Calculated properties

crystal	system	functional	remark	log10 of the uptake selectivity for Pt(111) over SiO₂ (ratio of rates) at 250 °C
bare Pt(111) surface relative to amorphous SiO₂ with 4.1 OH nm⁻²	initial uptake of MoCl5 after the inhibitor acetylacetone (enol) (100 Pa; a layer with a one-molecule gap in each cell wherever it stays), precursor pressure at the surface 10 Pa	transition-state theory on rev-vdW-DF2//r2SCAN+rVV10 (no better than guessing on published processes)	this method missed its lab check on sticking probabilities; first steps on ideal surfaces, not a film's selectivity; one patch of a glass that a learned potential made; the slab has a lower form; this approach missed its lab check on selectivity; uptake on Pt(111) may be too high; uptake on SiO2 may be too low	2.0